Computed values

With HSE06, of the electrons alone, at long wavelengths, we obtain for Li2Pb2O3 (space group No. 199) an optical anisotropy Δn of 0.000 and a refractive index of 2.401.

Calculations on Sr2AgCu2V3O12 (space group No. 15) with r2SCAN+U yield a density ρ of 4.64 g/cc and an energy above the convex hull of competing phases of 70 meV atom⁻¹.